First-principles data

| compound | space group | case | method | result |
|---|---|---|---|---|
| YNi5Al7 | Imm2 | - | r²SCAN | mean formation energy of a set of vacancies 1.59 eV |
| ScPdGe | P-62m | - | r2SCAN+rVV10 | incompressibility 136 GPa |
| β-Lu2Si2O7 | - | (110) face | r²SCAN | electron affinity Eea calculated with a semilocal XC functional 2.07 eV; ionisation potential from a semi-local functional 7.38 eV |
| Hg2SeS | P-4m2 | - | r2SCAN+rVV10 | elongation of the Wulff shape 1; particle flatness (Wulff model) 1.022; proportion of the equilibrium particle surface occupied by the dominant facet type 43 %; average surface energy of the equilibrium crystal shape 0.29 J/m^2; 5 nm particle formation energy -0.145 eV/atom; Wadell sphericity of the Wulff polyhedron 0.92 |